| Crystal | Symmetry | Case | Theory | Remark | Result |
|---|---|---|---|---|---|
| clean copper (111) surface | - | reaction MoCl5 → MoCl4* + Cl* at a full inhibitor layer of acetic acid (bound by AcOH → C2H3O2* + ½ H2; 6.7 per nm²), supercell area 1.48 nm², p_gas = 10 Pa | transition-state theory on optB88-vdW//r2SCAN+rVV10 | not checked against measurements; the inhibitors move aside, over an unknown barrier; with estimated vibrations | decadic logarithm of the reverse reaction rate constant, k in s⁻¹, at 400 °C 4.4 |
| reaction of VOCl3 with SiH4 to form VO(SiH3)Cl2 and HCl in the gas phase | - | - | CCSD(T)//ωB97X-D3(BJ) | not checked against measurements; a species has a lower, rearranged form | ΔHr(T = 298 K) 93.4 kJ/mol |
| wurtzite-type AlN with boron substituted on 4.17% of the cation sites | - | (0001)-oriented film at +2% biaxial strain, single Al46B2N48 special quasirandom structure | r2SCAN meta-GGA | not checked against measurements | lattice parameter a 3.148 Å; c-axis lattice constant 4.889 Å |
| α-Al2O3 | R-3c | As on Al's site, charge +1, spin 1/2, about C3 symmetry, nucleus: Al with 6 O at 1.83 to 2.02 Å, 2.73 Å from the atom with the most spin | r2SCAN on HSE06 geometries | this charge is never the stable one; the isotropic part lacks core polarization | ²⁷Al isotropic hyperfine coupling constant -3.02 MHz; ²⁷Al anisotropic hyperfine constant b (A∥ = a + 2b) 0.54 MHz |
| amorphous SiO2 with 4.1 OH per nm² | - | etch step (*O)2SiF2 + HF(g) + H2O(g) → (*O)SiF3 + *OH + H2O(g) (HF breaking the Si-O back bond, with H2O as the proton's relay), at a site where one Si atom starts bonded to F at 1.58, F at 1.58, O at 1.59, O at 1.61 Å, 1.45 nm² cell | RPBE//r2SCAN+rVV10 | not checked against measurements; one patch of a glass that a learned potential made; one site of one small amorphous model; the reference surface relaxed to a lower form; the surface is metastable, as it has a lower form | total adsorption energy of both molecules before reaction, negative if bound -0.65 eV; ΔE_rxn (separated reactants → separated products) -0.14 eV; energy of the separated products relative to the separated reactants, at the most favourable site found -0.57 eV; energy of reaction from the isolated reactants to the adsorbed products, without desorption -0.43 eV |
| interstitial hydrogen in amorphous indium gallium zinc oxide (In:Ga:Zn = 2:1:3) | - | sample-averaged | r2SCAN + transition-state theory | a learned potential made the glass; the activation energy is too high, to judge by measurements | activation energy of the defect's diffusivity at charge +1, 100 to 400 °C 1.26 eV |
| an intermediate of the gas-phase insertion TiBr4 + SiH2 → Ti(SiH2Br)Br3 | - | singlet, with both the old and the new bonds, off the path | ωB97X-D3(BJ) | - | Ti-Br internuclear distance for the bond broken in going from reactants to products 2.62 Å; Mayer bond index of the Ti-Br bond that the reaction cleaves 0.56; Ti–Si distance (bond formed in the reaction) 2.66 Å; Mayer bond order for the titanium–silicon bond established in the course of the reaction 0.56; Si–Br distance (bond formed in the reaction) 2.36 Å; Mayer bond order for the silicon–bromine bond established in the course of the reaction 0.82 |
| gas-phase dissociation Zr(OtBu)3⁺ → Zr(OtBu)2⁺ + OtBu | - | - | ωB97M-V//ωB97X-D3(BJ) | not checked against measurements | dissociation energy at 0 K 5.22 eV |
| gas-phase reaction Zn(iBu)2 → ZnH(iBu) + Me2C=CH2 | - | - | CCSD(T)//PBE0-D3(BJ) | not checked against measurements | 298 K reaction enthalpy 99.2 kJ/mol |
| tungstenite (tungsten disulfide) | P6_3/mmc, #194 | Te_{S} | DD-RSH-CAM | - | single stable charge state of the dopant 0.00 e |
| cyclo[CCH2CH2CHCCH2CH2CH](ads) + O(ads) → cyclo[CCH2CH2CHCCHCH2CH](ads) + OH(ads) on Ir(111) | - | - | rev-vdW-DF2 | not checked against measurements | ΔrE for separately adsorbed species -0.13 eV |
| gas-phase reaction Zr(OMe)4 → Zr(OMe)3 + OMe | - | - | a collision-limit estimate on ωB97M-V//PBE0-D3(BJ) | not checked against measurements | log₁₀ of the upper-bound high-pressure-limit rate coefficient in s⁻¹ at 200 °C -31.3; log₁₀ of the upper-bound high-pressure-limit rate coefficient in s⁻¹ at 300 °C -22.3; log₁₀ of the upper-bound high-pressure-limit rate coefficient in s⁻¹ at 400 °C -15.9 |